Simulation summary

Calculations on YCo3B2 [P6/mmm] with GGA-PBE yield a density ρ of 7.30 g cm⁻³, a decomposition energy ΔE_d (compound minus competing phases) of -13 meV atom⁻¹, an E_coh per atom of 5.78 eV atom⁻¹ and a DOS at E_F of 0.52 per eV per atom. Calculations on KInI4 [I-42m] with r²SCAN yield a density ρ of 3.74 g cm⁻³, a decomposition energy ΔE_d (compound minus competing phases) of 6 meV atom⁻¹ and an E_coh per atom of 2.40 eV atom⁻¹. With r2SCAN+rVV10, we obtain for Ba2Sr2BiBr5 [Immm] a density ρ of 4.57 g cm⁻³, a decomposition energy ΔE_d (compound minus competing phases) of 55 meV atom⁻¹ and an E_coh per atom of 3.97 eV atom⁻¹. Calculations on Cu2MnSnTe4 [I-42m] with r²SCAN yield a density ρ of 5.73 g cm⁻³, a decomposition energy ΔE_d (compound minus competing phases) of 14 meV atom⁻¹ and an E_coh per atom of 3.19 eV atom⁻¹. With r²SCAN, we obtain for BaFeIO6 [P312] a density ρ of 5.06 g cm⁻³, a decomposition energy ΔE_d (compound minus competing phases) of -33 meV atom⁻¹ and an E_coh per atom of 4.26 eV atom⁻¹. With GGA-PBE, we obtain for SrMgSi [Pnma] a density ρ of 3.04 g cm⁻³, a decomposition energy ΔE_d (compound minus competing phases) of 8 meV atom⁻¹, an E_coh per atom of 2.96 eV atom⁻¹ and a DOS at E_F of 0.02 per eV per atom. With r2SCAN+U, we obtain for NiFe5O8 [R-3m] a density ρ of 5.18 g cm⁻³ and a decomposition energy ΔE_d (compound minus competing phases) of 18 meV atom⁻¹. With r2SCAN+U, we obtain for Li3Ti2O5 [Cm] a density ρ of 3.67 g cm⁻³ and a decomposition energy ΔE_d (compound minus competing phases) of 5 meV atom⁻¹. With GGA-PBE, we obtain for TaOsIr [Pnma] a density ρ of 20.07 g cm⁻³, a decomposition energy ΔE_d (compound minus competing phases) of 7 meV atom⁻¹, an E_coh per atom of 8.38 eV atom⁻¹ and a DOS at E_F of 0.71 per eV per atom. With r²SCAN, we obtain for KAgF4 (potassium tetrafluoroargentate) [I4/mcm] a density ρ of 3.76 g cm⁻³, a decomposition energy ΔE_d (compound minus competing phases) of -75 meV atom⁻¹ and an E_coh per atom of 3.13 eV atom⁻¹. When it is measured, the density is 3.81 g/cm³ (KBrF4 type, powder, X-ray density). Calculations on Ba2LaNbO6 [P21/c] with r²SCAN yield a density ρ of 6.18 g cm⁻³ and an E_coh per atom of 6.44 eV atom⁻¹. Calculations on V9O10 [P-1] with r2SCAN+U yield a density ρ of 5.24 g cm⁻³ and a decomposition energy ΔE_d (compound minus competing phases) of 9 meV atom⁻¹. Calculations on RbKAu2Te2 [Amm2] with r2SCAN+rVV10 yield a density ρ of 6.03 g cm⁻³, a decomposition energy ΔE_d (compound minus competing phases) of 39 meV atom⁻¹ and an E_coh per atom of 3.07 eV atom⁻¹. With r2SCAN+U, we obtain for Rb2FeCl4 [I4/mmm] a density ρ of 3.03 g cm⁻³ and a decomposition energy ΔE_d (compound minus competing phases) of -11 meV atom⁻¹. Calculations on LaGa2Sn2 [P4/nmm] with GGA-PBE yield a density ρ of 6.51 g cm⁻³, a decomposition energy ΔE_d (compound minus competing phases) of 204 meV atom⁻¹, an E_coh per atom of 3.44 eV atom⁻¹ and a DOS at E_F of 0.63 per eV per atom. With r²SCAN, we obtain for MgIr5B4 [Cmmm] a density ρ of 13.63 g cm⁻³, an E_coh per atom of 6.39 eV atom⁻¹ and a DOS at E_F of 0.243 per eV per atom.